Simulation summary

CNTaZr (P4/mmm, tetragonal) was studied in GGA-PBEsol, where its lattice constant a equals 3.174 Å and its lattice constant c equals 4.522 Å.

Within r²SCAN, Pb substituting for Ga in Ti2CGa MAX phase (P63/mmc) (12.5% Pb) is found to have a lattice constant a of 3.087 Å, a lattice constant c of 13.44 Å, a mean distance from the doped site to its 12 nearest neighbours of 2.994 Å and a change in volume per atom of 1.603 %.

InGaAs2 (P3m1) was studied in GGA-PBEsol, where its lattice constant a equals 4.142 Å, its lattice constant c equals 6.848 Å, its density equals 5.456 g/cm³, its mean distance to the nearest neighbour equals 2.503 Å and its shortest distance between two atoms equals 2.457 Å.

GaAlNAs (P3m1) was studied in GGA-PBEsol, where its lattice constant a equals 3.563 Å and its lattice constant c equals 5.996 Å.

GaIn$_{6}$P$_{7}$ (gallium indium phosphide) (R3m, rhombohedral) was studied in GGA-PBEsol, where its lattice constant a equals 4.114 Å and its lattice constant c equals 70.59 Å.

Within GGA-PBEsol, In$_{\mathrm{Zn}}$ in LiZnSb (lithium zinc antimonide) (Cmc2$_{1}$, orthorhombic) (1 in 8) is found to have a lattice constant a of 4.594 Å, a lattice constant c of 7.087 Å, a mean distance from the doped site to its 7 nearest neighbours of 2.954 Å and a change in volume per atom of 3.395 %.

Within PBE+D3(BJ), S$_{\mathrm{Se}}$ (site 2 of 3) in ordered MoSe$_{1.5}$Te$_{0.5}$ (P3m1, trigonal) (1 in 12) is found to have a lattice constant a of 3.322 Å, a lattice constant c of 12.93 Å, a mean distance from the doped site to its 3 nearest neighbours of 2.416 Å and a change in volume per atom of -0.771 %.

In$_{3}$GaAlP$_{5}$ (indium gallium aluminum phosphide) (R3m, rhombohedral) was studied in GGA-PBEsol, where its lattice constant a equals 4.035 Å and its lattice constant c equals 49.58 Å.